Computed values

| crystal | symmetry | case | method | total magnetization of the cell [μ_B] | largest atomic spin magnetic moment [μ_B] |
|---|---|---|---|---|---|
| ScRhZn4 | F-43m | Ti_Sc defect, substitution level 1/4 | DFT (PBEsol) | 1 | 0.846 |